At the r²SCAN level, Ba4InTaO8 (Cmmm) shows a magnetization M of 0.00 μB/atom.